Simulation summary

amorphous Ga-Zn mixed oxide with a molar Ga-to-Zn ratio of 5:1, Ga atom (neighbours O at 1.83, 1.87 and 1.89 Å; H at 1.56 Å; nearest metal Ga at 3.01 Å; 1.56 Å from the defect) at an O vacancy with one H 3.9 Å away (charge +1; as H on metal; the missing O was bonded to 3 Ga; the metals nearest to the vacant site are Ga at 1.8 Å, Ga at 2.1 Å, Ga at 2.4 Å, Ga at 2.9 Å and Ga at 3.2 Å) by LAK ΔSCF on r2SCAN geometries (remark: not checked against measurements; a learned potential made the glass; without the cell's charged background, about 0.2 eV higher per unit of positive charge) -> ΔBE(Ga 2p) relative to the Ga mean in the defect-free film 0.08 eV
amorphous In-Ga-Zn oxide (In:Ga:Zn = 3:2:1), Ga atom (neighbours O at 1.82, 1.84, 1.88 and 1.88 Å; nearest metal In at 3.26 Å; 2.66 Å from the defect) at interstitial H (charge +1; as a hydroxyl; nearest metals Ga at 2.3 Å, Zn at 2.5 Å, Ga at 2.7 Å, In at 2.7 Å and Ga at 3.0 Å) by r2SCAN ΔSCF (remark: not checked against measurements; a learned potential made the glass; without the cell's charged background, about 0.2 eV higher per unit of positive charge) -> ΔBE(Ga 2p) relative to the Ga mean in the defect-free film 0.11 eV
amorphous In-Ga mixed oxide with a molar In-to-Ga ratio of 1:2, Ga atom (neighbours O at 1.93, 1.96, 2.04 and 2.08 Å; H at 1.57 Å; nearest metal Ga at 2.98 Å; 1.57 Å from the defect) at an O vacancy holding two H (charge +2; as one H on metal and a hydroxyl; the missing O was bonded to 3 Ga; nearest metals Ga at 1.8 Å, Ga at 2.3 Å, Ga at 2.7 Å, Ga at 3.0 Å and Ga at 3.0 Å) by r2SCAN ΔSCF (remark: not checked against measurements; a learned potential made the glass; without the cell's charged background, about 0.2 eV higher per unit of positive charge) -> ΔBE(Ga 2p) relative to the Ga mean in the defect-free film 0.33 eV
amorphous Ga-Zn mixed oxide with a molar Ga-to-Zn ratio of 2:1, Ga atom (neighbours O at 1.83, 1.84, 1.85 and 1.88 Å; nearest metal Zn at 3.09 Å; 2.07 Å from the defect) at an O vacancy (charge +2; the missing O was bonded to 3 Ga; nearest metals Ga at 2.1 Å, Ga at 2.1 Å, Ga at 2.6 Å, Ga at 2.8 Å and Zn at 2.9 Å) by LAK ΔSCF on r2SCAN geometries (remark: not checked against measurements; a learned potential made the glass; without the cell's charged background, about 0.2 eV higher per unit of positive charge) -> ΔBE(Ga 2p) relative to the Ga mean in the defect-free film 0.58 eV
amorphous In-Ga mixed oxide with a molar In-to-Ga ratio of 1:1, Ga atom (neighbours O at 1.84, 1.87 and 1.87 Å; H at 1.67 Å; nearest metal Ga at 2.98 Å; 1.67 Å from the defect) at an O vacancy holding one H (charge +1; as H on metal; the missing O was bonded to 3 Ga; nearest metals Ga at 1.7 Å, Ga at 2.0 Å, Ga at 2.3 Å, Ga at 3.3 Å and In at 3.5 Å) by LAK ΔSCF on r2SCAN geometries (remark: not checked against measurements; a learned potential made the glass; without the cell's charged background, about 0.2 eV higher per unit of positive charge) -> ΔBE(Ga 2p) relative to the Ga mean in the defect-free film 0.21 eV
zinc-blende GaAs (F-43m), Re on Ga's site, charge 0, atom: Ga with 4 As at 2.45 to 2.48 Å, 4.0 Å from the defect by PBEsol ΔSCF on r2SCAN geometries (remark: such values missed their lab check, which had only other elements; one k-point can split like atoms by about 0.3 eV) -> Ga 2p BE shift vs. pristine crystal -0.13 eV
amorphous In-Ga mixed oxide with a molar In-to-Ga ratio of 1:5, Ga atom (with a share of the trapped electrons; neighbours O at 1.89, 1.95 and 1.98 Å; nearest metal Ga at 2.59 Å; 1.41 Å from the defect) at an O vacancy (charge 0; the missing O was bonded to 3 Ga; nearest metals Ga at 1.4 Å, Ga at 1.6 Å, Ga at 2.8 Å, Ga at 3.2 Å and Ga at 3.4 Å) by HSE06 ΔSCF on r2SCAN geometries (remark: not checked against measurements; a learned potential made the glass) -> ΔBE(Ga 2p) relative to the Ga mean in the defect-free film -0.11 eV
GaN(0001)–Al2O3 interface structure, Ga atom (bonded to 2 N at 1.97 to 2.00 Å, 1 O at 2.19 Å and 1 Al at 2.52 Å; 2.1 Å from the defect's centre; 0.6 Å into the GaN from the interface at the Ga face (0001) of GaN) at an N vacancy (charge +1; 1.5 Å into the GaN from the interface at the Ga face (0001) of GaN) in a stack by HSE06 ΔSCF (remark: atoms' shifts narrowly missed their lab check; one small model of the interface; the glass has partly ordered; includes a wider rearrangement of the stack; atoms move off their sites) -> E_B(Ga 2p, with defect) − E_B(Ga 2p, same atom without defect) 0.19 eV